Simulation summary

La₄Pt₅Au₂ (P2/m) was studied in r2SCAN meta-GGA, where its elastic stiffness C46 equals 3.9 GPa.

Mg₇In₅ (C2/m) was studied in r2SCAN meta-GGA, where its elastic stiffness C46 equals -3.6 GPa.

Ba₅CaMg₆ (Immm) was studied in r2SCAN meta-GGA, where its elastic stiffness C11 equals 37.6 GPa, its elastic stiffness C12 equals 13.7 GPa, its elastic stiffness C13 equals 1.7 GPa, its elastic stiffness C22 equals 25.2 GPa, its elastic stiffness C23 equals 14.6 GPa and its elastic stiffness C33 equals 36.6 GPa.

ZrMnGe (P4/nmm) was studied in r2SCAN meta-GGA, where its elastic stiffness C11 equals 210 GPa, its elastic stiffness C12 equals 98.1 GPa, its elastic stiffness C13 equals 59.9 GPa, its elastic stiffness C33 equals 221 GPa, its elastic stiffness C44 equals 70.7 GPa and its elastic stiffness C66 equals 129 GPa.

CeRu₂Al₁₀ (Cmcm) was studied in r2SCAN meta-GGA, where its elastic stiffness C11 equals 240 GPa, its elastic stiffness C12 equals 52.3 GPa, its elastic stiffness C13 equals 54.0 GPa, its elastic stiffness C22 equals 268 GPa, its elastic stiffness C23 equals 52.7 GPa and its elastic stiffness C33 equals 231 GPa.

Within r2SCAN meta-GGA, K₅H₃S₅O₁₄ (C2/m) is found to have an elastic stiffness C44 of 7.5 GPa, an elastic stiffness C55 of 7.0 GPa, an elastic stiffness C66 of 12.0 GPa, an elastic stiffness C15 of 1.8 GPa, an elastic stiffness C25 of 7.1 GPa and an elastic stiffness C35 of -0.3 GPa.

ZrPd₆Zn₅ (Cmmm) was studied in r2SCAN meta-GGA, where its elastic stiffness C11 equals 202 GPa, its elastic stiffness C12 equals 134 GPa, its elastic stiffness C13 equals 138 GPa, its elastic stiffness C22 equals 205 GPa, its elastic stiffness C23 equals 138 GPa and its elastic stiffness C33 equals 193 GPa.

Within r2SCAN meta-GGA, Ca₈MgN₄ (I4/m) is found to have an elastic stiffness C11 of 67.4 GPa, an elastic stiffness C12 of 45.4 GPa, an elastic stiffness C13 of 26.9 GPa, an elastic stiffness C33 of 115 GPa, an elastic stiffness C44 of 25.3 GPa and an elastic stiffness C66 of 37.9 GPa.